Computed values

Task: estimate the r2SCAN result for BNbO4 in F-43m, cubic (under biaxial strain of +2% in the (001) plane, other dimensions fixed).
Answer: min. optical phonon freq. at Γ (imag. as negative) 117.0 cm⁻¹, average ε∞ 2.706, long-wavelength refractive index n∞ averaged over polarisation directions 1.645 and Δn (ne − no) -0.014

Task: estimate the PBEsol result for Zn6SSeTe4 in P3m1.
Answer: elastic Debye temperature θD 240.0 K

Q: What does r2SCAN give for Ru2SiZr in Fm-3m, cubic (1.5 GPa)?
A: The a is 6.167 Å, the mass density is 9.101 g/cm3, the average nearest-neighbour interatomic distance is 2.671 Å, the distance from ruthenium to the closest atom in its first coordination shell is 2.671 Å, the maximum first-shell bond length around ruthenium is 2.671 Å and the relative change in volume ΔV/V0 is -0.620 %.

Q: What does BEEF-vdW give for InMgPt2 in Pmm2, orthorhombic (remark: without LO-TO splitting)?
A: The highest phonon wavenumber at q = 0 (without LO–TO splitting) is 229 cm⁻¹.

Task: estimate the PBEsol result for Sm2YZn in P4mm, tetragonal (constrained to the MgSm2Y lattice).
Answer: min. optical phonon freq. at Γ (imag. as negative) 59.64 cm⁻¹

Q: What does CAM-B3LYP give for Mg4S3Se3Zn2 in P3m1, trigonal?
A: The calculated energy gap is 5.96 eV.

Task: estimate the PBEsol result for AgCu2Ti in I-4m2, tetragonal.
Answer: elastic Debye temperature θD 315.3 K

Task: estimate the optB86b-vdW result for Al2NbNi in Pmmn, orthorhombic.
Answer: near-Fermi-level density of states (DOS, window half-width ≈ 0.2 eV) 0.590 states/eV per atom

Q: What does PBEsol give for Mn3Nb2Sc in P4/mmm, tetragonal?
A: The near-Fermi-level density of states (DOS, window half-width ≈ 0.2 eV) is 0.911 states/eV per atom, the degree of spin polarisation around EF is -47.41 %, the shear modulus (VRH average) is 69.21 GPa, the modulus of elasticity (Hill average) is 183.5 GPa, the elastic tensor component C11 is 337.1 GPa and the elastic tensor component C12 is 112.5 GPa.

Q: What does PBEsol give for AlNaS2 in R-3m, rhombohedral?
A: The heat of formation is -1.23 eV/atom.

Task: estimate the PET-OMat-S (machine-learned potential) result for Au5SiP in P4/mmm.
Answer: elastic tensor component C44 12.29 GPa, polycrystalline Poisson's ratio ν (Hill average) 0.451, longitudinal sound velocity vl (polycrystalline) 3.084 km/s, vt (polycrystal) 0.920 km/s and elastic Debye temperature θD 118.9 K

Q: What does r2SCAN give for AsCuIn2Se2 in I-4m2, tetragonal?
A: The calculated energy gap is 0.00 eV.